Computed values

Crystal & Case & Functional & Remark & Third-intermediate (adduct) electronic energy relative to the reactants at infinite separation [kJ mol⁻¹] & ΔE$_{el}$(separated reactants → TS4, Si–O scission) [kJ mol⁻¹] & E$_{elec}$(PC) rel. to isolated reactants [kJ mol⁻¹] \\
\hline
attack of OH⁻ on SiF$_{3}$-OHf(OH)$_{3}$ (a cluster representing hafnium silicate) that breaks the Si–O bond in water & with 3 extra explicit water molecules and 1 M etchant, via an associative route & ωB97M-V/SMD//B3LYP-D4 & this method missed its lab check; includes the metal's uptake of water; the metal may hold too few waters; forms with a further bridge, which can be much lower, were left out & -191.6 & -157.4 & -185.1 \\